| compound | symmetry | system | method | remark | result | experiment |
|---|---|---|---|---|---|---|
| GeSe2 (germanium diselenide) | Fd-3m | - | r2SCAN | - | G 24 GPa; E 61 GPa | GeSe2 (amorphous): shear modulus = 11 GPa, Young's modulus = 27.5 GPa |
| Ca4Nb6O19 | I23 | - | the Bethe-Salpeter equation (on r²SCAN's bands, from G0W0's gap) | - | calculated first bright exciton energy (based on the G0W0 gap) 3.53 eV | - |
| Hf2Ti2C3 | R-3m | - | r2SCAN | - | density ρ 8.93 g cm⁻³; decomposition energy (negative if stable) 78 meV atom⁻¹; cohesive energy 7.32 eV per atom; D(EF) 0.53 per eV per atom | - |
| Pr3Pt8Ga3 | Immm | - | a learned potential, harmonic, on a structure that the potential relaxed and DFT didn't | - | lowest zone-center optical phonon frequency (MLIP, imaginary shown as negative) 19 cm⁻¹; ω_max(Γ) (MLIP, no LO-TO splitting) 290 cm⁻¹; phonon ω_min over cell-doubling q (ML potential, < 0 if imaginary) 8 cm⁻¹; imaginary soft-mode frequency from an ML potential (most negative value, 0 if none) 0 cm⁻¹; maximum phonon frequency (machine-learning potential) 292 cm⁻¹; first moment of the normalised phonon DOS from a machine-learned potential 114 cm⁻¹ | - |
| Sr3ZnO4 | R-3c | - | r2SCAN | - | G 49 GPa; E 124 GPa | - |
| HfBi(0 1 0) slab | Cmcm | - | r2SCAN | - | surface formation energy 0.62 J m-2 | - |
| PdGa2 | Fm-3m | (111) surface | r2SCAN | - | electron work function 4.30 eV | - |
| Cd3MnTe4 | Pmm2 | - | HSE06 | - | calculated bandgap energy 1.91 eV | - |
| AlMoO4 | Cmmm | - | r²SCAN+U | - | thermal-conductivity-weighted median phonon mean free path Λ50 at 300 K (Boltzmann transport, r2SCAN with Hubbard U) 32.5 nm; four-phonon scattering fraction for heat-carrying modes at 300 K from the Boltzmann transport equation with r2SCAN+U 4.7 %; relative increase in r²SCAN+U κph at T = 300 K with isotope scattering switched off 3.1 % | - |
| Zr6CuO(2 0 1) slab | P-1 | - | r2SCAN | perhaps lowered by a distortion | surface formation energy 1.65 J m-2 | - |
| inverse spinel magnesium indium oxide | Imma | - | r2SCAN | - | G 59 GPa; E 156 GPa | - |
| IrSbTe | P213 | - | r2SCAN | - | formation energy from the elements -0.48 eV per atom | - |